Experimentally, Si (Fd-3m) has a bulk modulus of 97.9 GPa (298 K, adiabatic, Voigt-Reuss-Hill average). Within PW91, bct Si (space group I4/mmm) is found to have a bulk elastic modulus of 81 GPa.
MgCdZn4O6 (space group R3) was studied in CHGNet 0.3.0 (machine-learned potential), where its bulk elastic modulus equals 111 GPa.
Within r2SCAN, ordered Si0.5Ge0.5 (space group Pm) is found to have a bulk elastic modulus of 86 GPa.
SrSnO2 (space group P4mm) was studied in optB88-vdW (remark: doubtful: the cell is unstable against strain in DFT), where its bulk elastic modulus equals 41 GPa.